rev-vdW-DF2 predicts that the band of the antisymmetric C-H stretch of CH2 bonded to C and Ru (2 modes per cell) at the reacting site after the step Ru(dmbd)(CO)3 → Ru(dmbd)(CO)2* + CO (dmbd = 2,3-dimethylbutadiene) on surface-hydroxylated α-Al₂O₃(0001) with bridge-bonded OH at an areal density of 15.3 nm⁻² (slab model with a cell area of 1.4 nm²) (remark: not checked against measurements; the product may have lower forms) has an IR intensity per cell with the field normal to the surface of 0.0 km/mol.

RPBE predicts that a single Sb adatom on W(211) (remark: not checked against measurements) has an adsorption energy relative to the free atom (negative = bound) of -4.506 eV.

transition-state theory on RPBE-D3(0) on r²SCAN+rVV10 geometries predicts that a single Se atom on free-standing nanoporous graphene (one hexagon of six C atoms removed, 6 pore-edge atoms substituted by O) (remark: not checked against measurements; the atom probably desorbs more easily than it passes; assumes that the spin changes freely; rough, by a factor of ten or more; no tunnelling) has a log10 of the rate constant in s⁻¹ for crossing the barrier through the sheet from the landing site at 25 °C of -12.6 and a log10 of the rate constant in s⁻¹ for crossing the barrier through the sheet from the landing site at 400 °C of 1.6.

HSE06 gives F on O's site next to a vacancy of O in hexagonal La2O3 [P-3m1] (charge -2, spin 3/2, on the O site with 6 La at a mean 2.73 Å and the O site with 4 La at a mean 2.39 Å, about Cs symmetry, nucleus: La with 6 O at 2.41 to 2.86 Å, 3.69 Å from the atom with the most spin) (remark: hardly checked against measurements for such a metal; the ground state is unsure; the orbital term is left out, and may be large; the isotropic part lacks core polarization) a ¹³⁹La isotropic hyperfine coupling constant of -19.4 MHz and a ¹³⁹La dipolar hyperfine term A_dip (A∥ = A_iso + 2A_dip) of 0.76 MHz.

r2SCAN predicts that In on Hf's site near the interface of amorphous HfO2 on amorphous InGaZn4O7 (2.0 Å into the amorphous HfO2 from interface 2, at a site bonded to 8 O) (remark: one site in one model; one charge is only metastable; the glass itself may hold the carrier; includes a wider rearrangement of the stack; involves a charge at which the stack's own anions bond to each other; not converged with the cell's size; the same calculation in HSE06 missed its lab check) has a thermodynamic charge-state transition energy (+1/0) measured from the valence band top of amorphous InGaZn₄O₇ of -0.11 eV.

LAK on r²SCAN+rVV10 geometries gives HfS₂ (P-3m1) with Br replacing 2.08% of the S atoms, i.e. 6.2×10²⁰ Br atoms per cm³ (bulk layered material, ordered neutral dopants, lattice constants fixed at pristine r2SCAN+rVV10 values, SOC neglected) (remark: not checked against measurements) a change in VBM energy due to doping, with the host atom cores as reference of -0.054 eV, a Bloch character retained by the valence band edge of 98 %, a Br character of the VBM of 1.0 %, a shift of the conduction band minimum on doping, referenced to the host atomic cores of -0.027 eV, a spectral weight retained by the conduction band edge of 90 % and a Br contribution to the conduction band minimum of 0.2 %.

BEEF-vdW on rescaled rev-vdW-DF2 geometries predicts that Si/Ti-terminated TiSi(210) with one Si atom 3.4 Å below the surface replaced by Mo (b < c < a setting) (remark: the same calculation in rev-vdW-DF2 missed its lab check on pure metals) has a substitution energy of Mo for Si relative to bulk Mo and bulk Si of 2.76 eV and an E_segr from a like site at 5.0 Å depth to this site (negative if exothermic) of -0.06 eV.

TASK on r²SCAN+rVV10 geometries predicts that an MFM capacitor at V = 0 (film: Pca21 HfO₂ (001), both electrodes: TiN (111) with Ti termination) (8 cation planes thick, rock-salt TiN strained to fit the film, abrupt single-domain model, polarization counted from cubic fluorite, with 1/2 F added for each outermost cation at its top interface, polarized toward the top interface) (remark: not checked against measurements) has a top-contact Schottky barrier for electrons minus that of the stoichiometric contact of -0.55 eV.

DD-RSH-CAM gives Ag on Sc's site in cubic Sc2O3 [Ia-3] (on the 8a site with 6 O neighbours at a mean 2.12 Å) a highest stable charge q of 2 e and a lowest stable charge state q of -2 e.

PBEsol ΔSCF on r²SCAN geometries predicts that a carbon vacancy paired with scandium on the silicon site in 4H-carborundum (4H polytype, charge +1, on the C site with 4 Si at 1.88 to 1.90 Å and the Si site with 4 C at 1.88 to 1.89 Å, atom: C with 3 Si at 1.84 to 1.85 Å and 1 Sc at 2.17 Å, 2.2 Å from the defect) (remark: such values missed their lab check) has a carbon 1s core-electron binding energy minus its value at the same site in the defect-free lattice of -0.52 eV and a C 1s XPS chemical shift vs. the mean of all carbon sites in the defect-free crystal of -0.49 eV.

HSE06 ΔSCF on r²SCAN geometries gives silicon on the boron site paired with silicon on the boron site in hexagonal boron nitride (at the measured lattice, charge 0, atom: Si with 4 N at 1.64 to 1.95 Å, part of the defect) (remark: such values missed their lab check; the frozen core may make Si's shifts 10 to 20% too large) a Si 2p XPS chemical shift vs. Si on the B site (q = +1) of -0.78 eV.

rev-vdW-DF2 predicts that an ordered monolayer of the alkyne C20H38 (R-C≡CH → RCC* + ½ H2, R = octadecyl) on bare (110) surface of NiAl (1-molecule cell, 4.33 molecules/nm²) has a number of gauche defects in the tails of 0 per cell, an average number of bonds between adsorbate and surface, Nb of 6 per molecule, an average C(molecule)–Al(surface) bond distance of 2.05 Å and an average C(molecule)–Ni(surface) bond distance of 2.10 Å.

harmonic transition-state theory on RPBE//rev-vdW-DF2 predicts that the reaction Al(EtCp)Cl2* → Al(EtCp)Cl* + Cl* on Al/Ir-terminated IrAl(110) (remark: an adsorbate's ring lies on the surface, and has nearly left its metal) has a 200 °C forward rate constant, log10(k/s⁻¹) of 8.8, a 300 °C forward rate constant, log10(k/s⁻¹) of 9.5, a 400 °C forward rate constant, log10(k/s⁻¹) of 10.0 and a 300 °C reverse rate constant per site at unit coverages, log10(k/s⁻¹) of 8.6.

HSE06 predicts that substitutional Hf on an Al site near the amorphous HfO₂/amorphous Al₂O₃ interface (0.4 Å from interface 1 in a-Al₂O₃, coordinated by 5 O) (remark: one site in one model) has an integrated spin density in charge state -1 of 0.00 Bohr magnetons, a shortest bond length of the Hf atom, to O, charge state -1 of 2.054 Å and an IAO charge on the hafnium atom (q = -1) of 1.08 e.

harmonic transition-state theory on r²SCAN+rVV10//rev-vdW-DF2 gives the reaction MoH2(EtCp)2* → MoH2(cyclo[C(CHCH3)CHCHCHCH])(EtCp)* + H* on Mo(110) precovered with 9.1 O per nm² (periodic surface cell of 1.75 square nanometres) (remark: the same calculation in rev-vdW-DF2 missed its lab check on clean surfaces' barriers; an adsorbate's ring lies on the surface, and has nearly left its metal; may be too fast, as any rise to the separated fragments isn't counted) a 200 °C forward rate constant, log10(k/s⁻¹) of 9.0, a 300 °C forward rate constant, log10(k/s⁻¹) of 9.6 and a 400 °C forward rate constant, log10(k/s⁻¹) of 9.9.

TASK on r²SCAN geometries predicts that In-doped Zn₂SnO₄ (P₄₁₂₂), 12.5% In_Zn, 3.1×10²¹ cm⁻³ (neutral dopants periodically arranged on sites of symmetry 2 with 4-fold oxygen coordination, undoped lattice constants from r2SCAN, SOC omitted) (remark: the same calculation in HSE06 missed its lab check; another form is close in energy, and other methods may prefer it) has an electron optical effective mass of 0.596 m_e and an unscreened plasma frequency of 2.67 eV.